wolframite-type ScTaO4 (space group P2/c), uniaxial strain ε = -2.4% along [010] by PBEsol (remark: doubtful) → electron effective mass m* 2.28 m0
PbTi4O9 (space group C2) by SG4 (remark: doubtful) → electron effective mass m* 4.12 m0